With r2SCAN+rVV10, we obtain for a bilayer of PtSSe (S-Pt-Se from the bottom) sliding from AbC AcB to AbC BaC stacking (sites labeled bottom to top, uppercase for anions and lowercase for cations) (remark: not checked against measurements) an unsigned potential step across a free-standing PtSSe layer on this lattice of 0.737 V, a shift in the vacuum electrostatic potential step, Δ(V$_{above}$ − V$_{below}$) of -179.7 mV, a switchable vertical polarization in 2D (half the absolute difference in areal dipole density between the two states) of 0.795 pC/m, an areal interlayer binding energy of the AbC BaC stacked bilayer of 20.57 meV/Å^2, an E$_b$ for sliding out of AbC BaC stacking of 28.68 meV per unit cell and a sliding barrier per area out of AbC BaC stacking of 2.546 meV/Å^2.